DFT results

compound  case  functional  remark  E_t − E_v (+1/0), In0.5Ga0.5As [eV]
Ga dangling bond (back-bonds to two As and one O) near Al2O3 on In0.5Ga0.5As(001) with a cation-terminated surface  site in In0.5Ga0.5As, distance to interface 2 = 0.3 Å, lower (001) face terminated by cations, next to Al2O3  HSE06  one site in one model; one charge is only metastable; this method failed its lab check on Si and SiC  1.17